Q: What does r2SCAN+rVV10 give for layered hexagonal AlN alloyed with Sr and Ge (4.17% and 4.17% of the cation sublattice, respectively), flat layers imposed (stress-free, one quasi-random Al44Sr2Ge2N48 cell)?
A: The mean Al charge state from Bader partitioning, positive for electron loss is 2.52 e, the mean Sr charge state from Bader partitioning, positive for electron loss is 1.35 e, the mean Ge charge state from Bader partitioning, positive for electron loss is 2.10 e and the mean N charge state from Bader partitioning, positive for electron loss is -2.45 e.

Task: estimate the ωB97M-V/C-PCM//B3LYP-D4 result for the H2C2O4-mediated scission of the Ti–O bond of the TiO₂ cluster model Ti(OH)₃-OTi(OH)₃ in water (3 further explicit waters, etchant at 1 mol/L, a path on which the metal first binds the new group) (remark: this method missed its lab check; the change with temperature is unreliable; the metal has fewer neighbors than in many solids, so may react far more easily than its film; the metal may hold too few waters; ωB97M-V's barriers on metals are below measured ones; forms with a further bridge, which can be much lower, were left out).
Answer: log10 of the pseudo-first-order Eyring rate constant per bond in s⁻¹ at 80 °C and 1 mol/L etchant 4.4